First-principles data

PW91 run on InSc2YN4 in I-4m2, #119 finished: calculated widest gap in the density of states around EF = 0.759 eV, calculated E_LUMO − E_HOMO = 0.759 eV